First-principles data

compound, symmetry, functional, lowest optical phonon at the zone centre (negative if imaginary) [cm⁻¹]
CaV3O8, P21/m, SevenNet-0 (machine-learned potential), -66.49
AgCrRh2, P4/mmm, PET-OMat-S (machine-learned potential), 90.17